DFT results

Crystal & Space group & Case & Theory & Remark & Relaxed work of separation (both faces together, in the 1×1 cell) [J/m²] & Rigid work of separation (both faces together, unrelaxed) [J/m²] & Peak traction (in rigid separation) [GPa] & Opening at the peak traction [Å] & Rigid work of separation per broken bond [eV] \\
\hline
Al (aluminum) & Fm$\bar{3}$m & decohesion between adjacent (210) planes, interlayer spacing 0.89 Å at the cleavage plane & r2SCAN & not checked against measurements & 2.37 & 2.44 & 14.6 & 0.6 & 0.27 \\